crystal & symmetry & system & method & remark & V/N [Å3/atom] \\
\hline
tetragonal Al$_5$CoTa & P4/mmm & - & PBEsol & - & 15.1 \\
Pd4Cu3Sn2 & C2/m & -1% biaxial strain in the (100) plane & r²SCAN+D3(BJ)-ATM & - & 14.7 \\
V2Al & I4/mcm & - & HSEsol & doubtful & 13.8 \\
MnSTe & F-43m & - & HSE06 & - & 18.6 \\
CSiTi$_2$ MAX phase & - & - & PBEsol & - & 12.6 \\
tetragonal GeTaY & P4/nmm & - & BEEF-vdW & - & 21.2 \\
orthorhombic Al$_4$As$_4$GaSb & Imm2 & biaxial ε$_∥$ = +0.75%, (001) plane & HSE06 & - & 24.1 \\
tetragonal CuIn$_4$Ir$_3$La$_2$ & P$\bar{4}$m2 & - & PBEsol & - & 21.3 \\
PbCd2STe2 & Imm2 & +1% biaxial strain in the (001) plane & r2SCAN & - & 35.4 \\
trigonal AgSbSn & P3m1 & biaxial ε$_∥$ = +1%, (0001) plane & LAK & - & 29.1 \\
tetragonal S$_4$Sc & P4/mcc & - & WC & - & 19.2 \\
hexagonal Cr$_6$Ge$_6$Zr & P6/mmm & - & PET-OMat-S (machine-learned potential) & - & 14.1 \\
tetragonal Fe$_2$Hf$_2$In & P4/mbm & - & PBEsol & - & 16.6 \\
rhombohedral AlBaCoZn & R3m & biaxial ε$_∥$ = +3%, (11$\bar{2}$0) plane & PBEsol & - & 23.0 \\
rhombohedral C$_4$MoTa$_3$ & R$\bar{3}$m & - & HSE03 & - & 10.8 \\
monoclinic KLiMg$_3$O$_4$ & Cm & - & MACE-MPA-0+D3(BJ) (machine-learned potential) & - & 12.2 \\